Calculated properties

According to LDA (VWN), intermetallic PtTi (Pnma, no. 62) has a density of states within about 0.4 eV of the Fermi level of 0.901 states/eV per atom.

At the HSE06 level, MgPt2Ni (P4/mmm) (spins alternating (100) planes) shows a density of states within about 0.4 eV of the Fermi level of 0.359 states/eV per atom and a largest spin moment on one atom of 1.019 μB.

At the r²SCAN level, lead silicide (Pb4Si3) (R3m, no. 160) shows a density of states within about 0.4 eV of the Fermi level of 0.282 states/eV per atom.

According to r²SCAN, intermetallic Nb2MoAl12 (Cm, no. 8) (+1% axial strain along [010] at fixed cross-section) has a density of states within about 0.4 eV of the Fermi level of 0.419 states/eV per atom, an energy relative to the unstrained cell of 1.030 meV/atom and a uniaxial stress, positive in tension of 2.162 GPa.

At the LDA level, CoPtNi2Si4 (Amm2) (Amm2 order with 50% unlike pairs) shows a density of states within about 0.4 eV of the Fermi level of 0.377 states/eV per atom.

According to HISS, intermetallic VWMoPd (P4mm, no. 99) (43% unlike-species pairs, P4mm ordering) has a density of states within about 0.4 eV of the Fermi level of 0.466 states/eV per atom.

According to LDA, intermetallic Fe3Ir5 (P2/m, no. 10) has a density of states within about 0.4 eV of the Fermi level of 1.068 states/eV per atom and a largest spin moment on one atom of 2.047 μB.

At the PBEsol level, intermetallic CoAuAgIn (I-4m2, no. 119) (external pressure of 6 GPa) shows a density of states within about 0.4 eV of the Fermi level of 0.763 states/eV per atom and a largest spin moment on one atom of 1.118 μB.

According to SCAN, intermetallic ZrIrCuAl (F-43m, no. 216) has a density of states within about 0.4 eV of the Fermi level of 0.567 states/eV per atom.

At the OFR2 level, Ag8CuSn3 (P3m1) (at 1 GPa) (remark: doubtful) shows a density of states within about 0.4 eV of the Fermi level of 0.357 states/eV per atom.

At the r²SCAN+D3(BJ) level, GaCuN2Se6 (P-31c, no. 163) shows a density of states within about 0.4 eV of the Fermi level of 0.304 states/eV per atom.

According to HSE06, PbNb6S16 (Amm2) (at 2 GPa) has a density of states within about 0.4 eV of the Fermi level of 0.150 states/eV per atom.

According to r²SCAN+SOC, vanadium tin platinum sulfide (VSn2PtS8) (P2/m, no. 10) (ε_[100] = -3.6%, uniaxial) has a density of states within about 0.4 eV of the Fermi level of 0.276 states/eV per atom, a largest spin moment on one atom of 1.268 μB and a largest orbital moment on one atom, in size of 0.033 μB.

According to PBEsol, Nb3VS8 (P-6m2) has a density of states within about 0.4 eV of the Fermi level of 0.661 states/eV per atom, a spin polarisation near the Fermi level of -6.13 % and a largest spin moment on one atom of 0.938 μB.

At the r²SCAN+rVV10 level, C18H10F2N2O4 (P-1, no. 2) shows a density of states within about 0.4 eV of the Fermi level of 0.084 states/eV per atom.

At the r²SCAN level, hafnium zirconium niobium oxide (HfZr2NbO8) (I4/mmm, no. 139) (remark: doubtful: a missing or small moment may come from starting with too little spin, or none) shows a density of states within about 0.4 eV of the Fermi level of 0.399 states/eV per atom.